Calculated properties

A15 Nb₃Sn in Pm-3n, point defect Na_Sn, doped with 25% sodium
functional: LDA
electronic density of states near the Fermi level (within about 0.4 eV): 1.234 states/eV per atom

Sc₄S₃ in Cmmm, point defect Br_S (site 1 of 2), sublattice concentration 1/12
functional: LDA
electronic density of states near the Fermi level (within about 0.4 eV): 0.627 states/eV per atom

Co₆Ga₅Ge in Cmmm, neutral point defect V_Co (next to 6 Co, 7 Ga and 1 Ge), simulation box of 36 atoms
functional: PBEsol
electronic density of states near the Fermi level (within about 0.4 eV): 0.587 states/eV per atom
spin polarization near EF: 4.23 %
total magnetic moment per cell: 1.571 Bohr magnetons
largest atomic spin magnetic moment: 0.427 Bohr magnetons

FrCrN₂ in Fd-3m, point defect Mn_Cr, sublattice concentration 1/8
functional: r2SCAN+rVV10
electronic density of states near the Fermi level (within about 0.4 eV): 0.392 states/eV per atom

VNbCSn in P-3m1, Mo substituting for V, 1 in 8
functional: r2SCAN+rVV10
electronic density of states near the Fermi level (within about 0.4 eV): 0.600 states/eV per atom

La₆Bi₂AsTe₃ in P-1, neutral point defect V_Te (site 2 of 2), simulation box of 36 atoms
functional: r²SCAN
electronic density of states near the Fermi level (within about 0.4 eV): 0.499 states/eV per atom

ZrNb₂MoN₄ in P3m1
functional: PBEsol
electronic density of states near the Fermi level (within about 0.4 eV): 0.364 states/eV per atom

Ga₃S₄ in I4₁/amd
functional: r2SCAN+D4
electronic density of states near the Fermi level (within about 0.4 eV): 0.263 states/eV per atom

Ni₂Si in P-62m, point defect In_Si (11-fold site), sublattice concentration 1/9
functional: PBEsol
remark: doubtful: the average over energy may be far from the value at the Fermi level itself, and can even change the other way
electronic density of states near the Fermi level (within about 0.4 eV): 0.448 states/eV per atom

HfWC in P31m, point defect Nb_W, doped with 16.7% niobium
functional: HSE06
electronic density of states near the Fermi level (within about 0.4 eV): 0.387 states/eV per atom

Ti3Cr2Si3 in P63/mcm
functional: r2SCAN+rVV10
remark: doubtful: the average over energy may be far from the value at the Fermi level itself, and can even change the other way
electronic density of states near the Fermi level (within about 0.4 eV): 0.693 states/eV per atom

NbW₄S₁₀ in Cm, neutral point defect V_S (site 3 of 10), simulation box of 30 atoms
functional: HSE03+SOC
electronic density of states near the Fermi level (within about 0.4 eV): 0.186 states/eV per atom

PdNi₂B in Cmcm, point defect Cl_B, sublattice concentration 1/6
functional: LDA+U
electronic density of states near the Fermi level (within about 0.4 eV): 0.497 states/eV per atom

PdAu3Cu2In3 in P-62m
functional: PBEsol
electronic density of states near the Fermi level (within about 0.4 eV): 0.315 states/eV per atom

Pd₄Cu₃As in I4/mmm, point defect P_As, sublattice concentration 1/4
functional: N12
electronic density of states near the Fermi level (within about 0.4 eV): 0.405 states/eV per atom

A15 Ti₃Pt, point defect W_Pt, sublattice concentration 1/8
functional: HSE06
electronic density of states near the Fermi level (within about 0.4 eV): 0.907 states/eV per atom

Zn₃GaO₄ in I-42m, neutral point defect Zn_Ga, simulation box of 32 atoms
functional: r²SCAN
electronic density of states near the Fermi level (within about 0.4 eV): 0.085 states/eV per atom

LaCu₂Zn₂ in I4/mmm, neutral point defect V_Zn, simulation box of 25 atoms
functional: HSE06
electronic density of states near the Fermi level (within about 0.4 eV): 0.501 states/eV per atom

Ta₃V₂C₅ in C2/m
functional: rMS-RPBEl
electronic density of states near the Fermi level (within about 0.4 eV): 0.357 states/eV per atom

Ta2W3Mo2 in C2/m, neutral W vacancy (next to 2 Mo, 4 Ta and 2 W), 28-atom cell
functional: PBEsol
electronic density of states near the Fermi level (within about 0.4 eV): 0.596 states/eV per atom

ScPdCuSn in F-43m, point defect Al_Sn, sublattice concentration 1/8
functional: OFR2
electronic density of states near the Fermi level (within about 0.4 eV): 0.389 states/eV per atom

Pd₆AlIn in Fm-3m
functional: optB88-vdW
electronic density of states near the Fermi level (within about 0.4 eV): 0.766 states/eV per atom

Ta3NbV2C3 in Cm, neutral V interstitial, 27-atom cell
functional: rev-vdW-DF2
electronic density of states near the Fermi level (within about 0.4 eV): 0.454 states/eV per atom

Cu3Au-type CrPt₃, point defect Cu_Cr, sublattice concentration 1/8
functional: SCAN+rVV10
electronic density of states near the Fermi level (within about 0.4 eV): 1.003 states/eV per atom
spin polarization near EF: 45.99 %
largest atomic spin magnetic moment: 3.125 Bohr magnetons